Simulation summary

When the (0001) face of ilmenite-type cadmium metastannate (15.0-Å-thick slab) is calculated with DFT (PBE), the VBM depth below vacuum is 6.29 eV.
When neutral antisite Pb on the Te sublattice (Pb_Te) (site 4 of 4) in kochkarite (PbBi4Te7) (36-atom supercell) is calculated with DFT (LDA) (remark: doubtful), the total spin magnetic moment of the cell is 1.959 μB.
We ran DFT (LDA) on a sheet of PtS2 (P-3m1) (1 layer) (remark: doubtful) and found that its hole conductivity effective mass (directional harmonic mean) is 0.695 mₑ.
We ran revTPSS on a sheet of BiSc3Se2Te4 (remark: doubtful) and found that its E_vac − E_CBM is 5.02 eV.
We ran DFT (PBE) on the (11-20) face of rhombohedral Li2NbBiO6 (R-3, rhombohedral) (5.3-Å-thick slab) and found that its mean nearest-neighbour distance is 1.954 Å, its z_max − z_min of the slab's atomic positions is 4.760 Å and its minimum atomic pair distance r_min is 1.770 Å.
When the (110) face of orthorhombic CoNiGeSi (Pmc2_1, orthorhombic) (8.4-Å-thick slab) is calculated with DFT (LDA), the workfunction is 4.76 eV.
We ran DFT (LDA) on Sn substituting for Bi (site 1 of 2) in GeBi2Sb2Se7 (P3m1) (1 in 6) (remark: doubtful) and found that its total spin magnetic moment of the cell is 0.000 μB and its largest local magnetic moment (spin contribution) is 0.000 μB.
When a neutral As vacancy in RbMg2AsSe (I-4m2) (under -1% of biaxial strain in the (001) plane (on the ordered crystal's own axes), 25-atom cell) is calculated with DFT (PBE) (remark: doubtful), the total spin magnetic moment of the cell is 0.000 μB and the largest local magnetic moment (spin contribution) is 0.000 μB.